Calculated properties

* BaAg$_2$ in P6/mmm, #191: DFT (LDA) magnetic moment 0.00 Bohr magnetons per atom
* chalcopyrite ZnSiAs$_2$: derived from a search for surface states (r2SCAN) (remark: may differ on a face or cut of like energy) semilocal E$_g$(surface)/E$_g$(bulk) 47 %
* Cu$_2$O in Pn-3m, #224: r2SCAN+U+rVV10 formation energy with respect to competing phases -19 meV per atom
* ZnFe2O4 in P21/m: r2SCAN+U, with faces that a learned potential relaxed and DFT didn't nanoparticle formation energy ΔE$_f$ at a size of 5 nm, using slab models relaxed only with a machine-learned interatomic potential -1.525 eV atom⁻¹
* Ag$_4$Zn$_2$Br$_3$Cl$_5$ in P-43m, #215: r2SCAN+U, scaled to measurement r²SCAN+U emission energy E$_{em}$ of Mn²⁺ 2.47 eV
* GeSi$_7$C$_8$ in P6$_3$mc, #186: hybrid DFT (HSE06) bandgap calculated with spin–orbit coupling (SOC) 3.05 eV
* tetragonal NbO(PO$_4$), (001) slab: r2SCAN+rVV10 surface formation energy 0.59 J m⁻²
* Mg$_3$Sb$_2$ in P-3m1, #164: DFT (r2SCAN) magnetic moment 0.00 Bohr magnetons per atom
* AgCuHgGeSe$_4$ in I-4, #82: the study of doping limits (r2SCAN, against HSE06's band edges) n-type doping limit below the conduction band minimum -0.25 eV, E$_F$ − E$_V$ at the p-type doping limit 0.36 eV, min(n-type doping limit below CBM, p-type doping limit above VBM) -0.25 eV
* Ta$_3$Re$_2$Au$_2$ in I4/mmm, #139, (001) slab: DFT (r2SCAN) (remark: on (001), next to Au) activation barrier E$_a$ for dissociative adsorption of H$_2$O(g) calculated with the r2SCAN functional 0.93 eV, activation barrier E$_a$ for H$_2$O(ads) dissociation calculated with the r2SCAN functional 1.23 eV, r2SCAN TS energy for H$_2$O dissociation relative to the gas-phase molecule and clean surface 0.93 eV, r2SCAN dissociative adsorption energy of H$_2$O (adjacent fragments) 0.53 eV
* ZrTaC$_2$ in P6$_3$/mmc, #194: DFT (r2SCAN) magnetic moment 0.00 Bohr magnetons per atom
* NdYBI$_2$Br$_6$ in C2, #5: hybrid DFT (HSE06) (remark: 4f levels left out) computed band gap E$_g$ 3.40 eV
* KNa$_{11}$BiNb$_3$O$_{16}$ in Cm, #8: DFT (r2SCAN) formation energy from the elements -2.18 eV atom⁻¹
* MnPt in P4/mmm, #123, (112) slab: DFT (r2SCAN) electron work function 4.41 eV
* Ba$_2$AuO$_3$ in Immm, #71: r2SCAN+rVV10 mean atomic volume 18.2 Å^3/atom
* Rb$_5$AuPu$_6$Cl$_{36}$ in R3, #146: r2SCAN+U density 3.45 g/cm^3, formation energy with respect to competing phases 101 meV per atom